How well do first-principles methods describe tetragonal SrCrO3 (P4/mmm)?

Néel temperature
- calculated, r²SCAN: 233 K
- expt.: 40 K (tetragonal perovskite, approximate; minority tetragonal phase)